{"formula": "Zr (zirconium)", "sg": "P6_3/mmc", "case": "dissolved La", "xc": "r²SCAN", "remark": "this method missed its lab check on differences between solutes", "activation energy for vacancy-mediated diffusion at equilibrium, referenced to the most stable site [eV]": 2.74}
{"formula": "Re (rhenium)", "sg": "P6_3/mmc", "case": "dissolved Y", "xc": "r²SCAN", "remark": "this method missed its lab check on differences between solutes; may not be converged with the cell's size; this route is in doubt", "activation energy for vacancy-mediated diffusion at equilibrium, referenced to the most stable site [eV]": 3.97}